Simulation summary

zirconium palladium antimonide (Zr2PdSb) in P21/m by r²SCAN => mean Bader basin volume V_Bader of Zr 15.9 Å^3, mean Bader basin volume V_Bader of Pd 24.6 Å^3, mean Bader basin volume V_Bader of Sb 28.4 Å^3
Mg-Rh-Ir compound Mg2Rh9Ir in P4/mmm by r²SCAN => ħω_p (intraband, unscreened) 4.85 eV, minimum Drude plasma frequency over polarization directions 3.69 eV, position of the lowest plasmon resonance 22.29 eV, LSPR quality factor −ε′/ε″ (λ = 633 nm) 0.93, percentage of solar radiation absorbed by an opaque slab 22 %, luminous transmittance T_lum for a 10 nm thin film 14 %